Simulation summary

Calculations on a free-standing (001) film of 6 cation layers cut from polar orthorhombic (Pca21) Hf0.5Zr0.5O2 (polar axis c, Hf and Zr in alternate planes, with 1 × (Cl⁻ added on the positive face and H⁺ added on the negative face) per 26 Å² cell) with r²SCAN+rVV10 (remark: not checked against measurements) yield a mean cation–Cl bond length for 2-coordinate Cl on the positively polarized surface of 2.68 Å, an average Bader charge of Cl_2c on the P+ surface of -0.71 e, a mean cation–O bond length for 2-coordinate O on the positively polarized surface of 1.99 Å, an average Bader charge of O_2c on the P+ surface of -1.27 e, a mean cation–O bond length for 3-coordinate O on the positively polarized surface of 2.12 Å and an average Bader charge of O_3c on the P+ surface of -1.26 e.